{"formula": "Al1 As1 Ga1 Sb1", "sg": "#156", "xc": "PET-OMat-S+D3(BJ) (machine-learned potential)", "enthalpy of formation [eV atom⁻¹]": -0.18}
{"formula": "zirconium molybdenum sulfide ZrMoS4", "sg": "#187", "xc": "PBE+D3(BJ)", "enthalpy of formation [eV atom⁻¹]": -1.15}
{"formula": "B3 Ca4 Li1 N6", "sg": "#229", "xc": "PET-OMat-S (machine-learned potential)", "enthalpy of formation [eV atom⁻¹]": -1.21}
{"formula": "C1 Ga2 O1", "sg": "#160", "xc": "DFT-PBEsol", "enthalpy of formation [eV atom⁻¹]": -0.47}
{"formula": "Al1 Ga1 N10 Sc6 Y2", "sg": "#1", "xc": "SevenNet-l3i5 (machine-learned potential)", "enthalpy of formation [eV atom⁻¹]": -1.56}
{"formula": "zirconium tantalum silicide ZrTa2Si6", "sg": "#21", "xc": "DFT-PBEsol", "enthalpy of formation [eV atom⁻¹]": -0.61}
{"formula": "Ge1 Si1 Ti1", "sg": "#13", "xc": "DFT-PBE", "remark": "doubtful: it includes the strain energy of another functional's geometry", "enthalpy of formation [eV atom⁻¹]": -0.46}
{"formula": "scandium indium aluminum nitride Sc2In2Al3N7", "sg": "#160", "xc": "DFT-PBEsol", "enthalpy of formation [eV atom⁻¹]": -1.04}